Simulation summary

Compound, Symmetry, Case, Functional, Density of states within about 0.4 eV of the Fermi level [states/eV per atom]
Ir3Si, I4/mcm, "Sc substituting for Ir (13-fold site), 1 in 24", r2SCAN+SOC, 0.548
PtBa6Sb2, P31m, "substitutional P on the Sb site (P_Sb), 1 in 6", DFT-PBEsol, 0.916
Au3F8, P21/c, -, optB88-vdW, 0.265
Cu3YO4, Pm-3n, "neutral C interstitial (C_i), 32-atom cell", DFT-PBEsol, 0.374
TiHf5NbC7, Cm, "neutral Hf vacancy (site 5 of 5), 42-atom cell", hybrid DFT (HSE06), 0.280
SnPd8As2, P-1, -, rMS-RPBEl, 0.408
Ru4Cr9, R-3m, "substitutional Co on the Ru site (Co_Ru) (16-fold site), 1 in 16", DFT (r2SCAN), 0.989
Ti2HfN3, P-1, -, HSE12, 0.311